First-principles data

Crystal  Case  Functional  Remark  QCC C_Q for In-115 [MHz]
low-density a-InGaZnO₄ (ρ = 4.75 g/cm³)  In atom (bonded to 5 O; 3.92 Å from the defect) at an O vacancy holding one H (charge -1; as H on metal; the missing O was bonded to 2 In and 1 Ga; nearest metals Ga at 1.9 Å, In at 2.0 Å, In at 3.1 Å, Zn at 3.1 Å and In at 3.8 Å)  HSE06 on r2SCAN geometries  such values missed their lab check, which had only other elements; a learned potential made the glass; it may ionize in a larger cell; metals trap two of the electrons, and in HSE06 such forms are almost never as stable as charge +1  213